According to r2SCAN, ordered Sc$_{0.5}$In$_{0.5}$N (R-3m, rhombohedral) (pressure: 5 GPa) has a volume of 12 Å3/atom.